First-principles data

DFT-r2SCAN predicts that Zr3PdZn2 [P4/mmm, No. 123] has a Bader volume averaged over Zr sites of 16.1 Å^3, a Bader volume averaged over Pd sites of 22.7 Å^3 and a Bader volume averaged over Zn sites of 19.7 Å^3.
r2SCAN+rVV10 gives C10H13N3O3 [P2_1, No. 4] a Bader volume averaged over C sites of 9.0 Å^3, a Bader volume averaged over H sites of 5.8 Å^3, a Bader volume averaged over O sites of 16.7 Å^3 and a Bader volume averaged over N sites of 10.5 Å^3.